DFT results

amorphous Sn–In–Al–O (17.9 at.% Sn, 11.3 at.% In, 7.3 at.% Al and 63.6 at.% O) / r2SCAN+rVV10 (remark: a learned potential made the glass; this method failed its lab check; its conductivities tend to be low) / Allen-Feldman thermal conductivity at 300 K: 0.787 W/(m K) / thermal diffusivity at 300 K: 0.320 mm²/s